Formula; Space group; System; Theory; Remark; Result
CdZn2SeTe2; #156; +0.75% [11-20] uniaxial strain; GGA-PBEsol; -; "energy relative to the unstrained cell 0.227 meV/atom; uniaxial stress, positive in tension 0.401 GPa"
stannite Cu2CdSnSe4; I-42m; +4.5% shear strain between [100] and [001]; GGA-PBEsol; -; "energy relative to the unstrained cell 4.453 meV/atom; shear stress 1.329 GPa"
C8H26Al2N4; #2; (001) in-plane biaxial strain of -1%; rVV10; -; "energy relative to the unstrained cell 0.023 meV/atom; mean in-plane stress, positive in tension -0.239 GPa"
Sb4S3; #166; (0001) in-plane biaxial strain of -1%; LDA; doubtful: it relaxed to a cell whose proportions differ from the given one's by over 8%; "energy relative to the unstrained cell 1.561 meV/atom; mean in-plane stress, positive in tension -1.008 GPa"
Zr2Ta2NbCo; #12; +1% [001] uniaxial strain; PET-OMAD-S (machine-learned potential); -; "energy relative to the unstrained cell 0.506 meV/atom; uniaxial stress, positive in tension 0.913 GPa"
high-pressure clinoenstatite (MgSiO3); C2/c; +1.8% shear strain between [001] and [010]; GGA-PBEsol; -; "energy relative to the unstrained cell 0.951 meV/atom; shear stress 1.659 GPa"
CoPt7; I4/mmm; +1.6% biaxial strain in the (001) plane, other dimensions held; SevenNet-0 (machine-learned potential); -; "energy relative to the unstrained cell 11.10 meV/atom; mean in-plane stress, positive in tension 7.059 GPa"
ZrTi7N4; Amm2; +0.8% uniaxial strain along [100]; PET-OMat-S (machine-learned potential); -; "energy relative to the unstrained cell 0.841 meV/atom; uniaxial stress, positive in tension 2.599 GPa"
In2TiF6; P-3m1; +0.8% uniaxial strain along [1-100]; WC; -; "energy relative to the unstrained cell 0.051 meV/atom; uniaxial stress, positive in tension 0.135 GPa"
B2 PdAl; -; +1.6% (001) biaxial strain, out-of-plane dimension fixed; PET-OMAD-S (machine-learned potential); -; "energy relative to the unstrained cell 7.051 meV/atom; mean in-plane stress, positive in tension 4.817 GPa"
barium hexafluorostannate; #225; +1.6% (111) biaxial strain, out-of-plane dimension fixed; PET-MAD-S 1.6+D3(BJ) (machine-learned potential); -; "energy relative to the unstrained cell 2.982 meV/atom; mean in-plane stress, positive in tension 1.208 GPa"
Ca4Zn2N2BiSb; #123; shear strain of +1.5% between the [001] and [110] directions; MACE-MPA-0 (machine-learned potential); -; "energy relative to the unstrained cell 0.641 meV/atom; shear stress 0.651 GPa"
ZrTaSTe3; #156; (0001) in-plane biaxial strain of -3%; optB88-vdW; doubtful; energy relative to the unstrained cell 16.84 meV/atom
HgIn4As4Se; #160; shear strain of +1.5% between the [0001] and [1-100] directions; PET-OMat-S+D3(BJ) (machine-learned potential); -; "energy relative to the unstrained cell 0.350 meV/atom; shear stress 0.274 GPa"
Rb2GeBr2I2; I4/mmm; +2% biaxial strain in the (001) plane; PET-OMat-S (machine-learned potential); -; "energy relative to the unstrained cell 3.517 meV/atom; mean in-plane stress, positive in tension 0.646 GPa"
Bi2O2ClBr; -; 2D sheet, in-plane εxx = εyy = -2%; SevenNet-l3i5+D3(BJ) (machine-learned potential); -; "energy relative to the unstrained cell 8.161 meV/atom; mean in-plane stress, positive in tension -2.727 N/m"
VNbO4; P21/m; +2.25% shear strain between [001] and [100]; PET-OMat-S (machine-learned potential); -; "energy relative to the unstrained cell 0.441 meV/atom; shear stress 0.354 GPa"
Si3GeSn2; P3m1; -3% biaxial strain in the (0001) plane; GFN1-xTB (tight binding); -; "energy relative to the unstrained cell 14.82 meV/atom; mean in-plane stress, positive in tension -2.709 GPa"
C20H19NO4; P-1; -1.2% biaxial strain in the (010) plane; rVV10; -; "energy relative to the unstrained cell 0.016 meV/atom; mean in-plane stress, positive in tension -0.158 GPa"
Hf10Ga6N; #162; shear strain of +2.25% between the [11-20] and [1-100] directions; PET-MAD-S 1.6 (machine-learned potential); -; "energy relative to the unstrained cell 2.345 meV/atom; shear stress 1.860 GPa"
Cd4Zn4Se7Te; #156; shear strain of +4.5% between the [11-20] and [0001] directions; Stillinger-Weber (force field); -; "energy relative to the unstrained cell 3.735 meV/atom; shear stress 1.056 GPa"
TiHf2NbO8; #8; uniaxial ε_[001] = +2.4%, ε⊥ = 0; SevenNet-l3i5 (machine-learned potential); -; "energy relative to the unstrained cell 6.833 meV/atom; uniaxial stress, positive in tension 6.564 GPa"
M-fergusonite lutetium niobate; -; -2% [010] uniaxial strain; r2SCAN+SOC; -; "energy relative to the unstrained cell 3.315 meV/atom; uniaxial stress, positive in tension -4.556 GPa"
Hf3Ta4TiSi4; #38; (001) in-plane biaxial strain of -2%; MACE-MPA-0 (machine-learned potential); -; "energy relative to the unstrained cell 14.49 meV/atom; mean in-plane stress, positive in tension -7.102 GPa"